## reaction Ru(cymene)(chd)* → Ru(chd)* + cymene* on Ru(0001) precovered with 10.1 H per nm², 1.59 nm² cell, chd: 1,3-cyclohexadiene, cymene: p-cymene
harmonic transition-state theory on RPBE//rev-vdW-DF2 results
remark: the search may have missed a lower arrangement of the layer; the path may rise further; only an estimate, as no saddle converged; may be too fast, as any rise to the separated fragments isn't counted; the reactant is unbound in this method, so this means little
log10(k<sub>f</sub>/s⁻¹) at 200 °C: 3.1
log10(k<sub>f</sub>/s⁻¹) at 300 °C: 4.8
log10(k<sub>f</sub>/s⁻¹) at 400 °C: 6.0

## InF<sub>2</sub>(CO) + F⁺ + 2e⁻ channel in the electron ionization of gas-phase InF<sub>3</sub>(CO)
B2GP-PLYP-D3(BJ)//ωB97X-D3(BJ) results
remark: not checked against measurements
0 K thermochemical threshold energy: 21.94 eV